Computed values

- VO2F in Cc, No. 9: r2SCAN+rVV10 magnetization M 0.0 μB/atom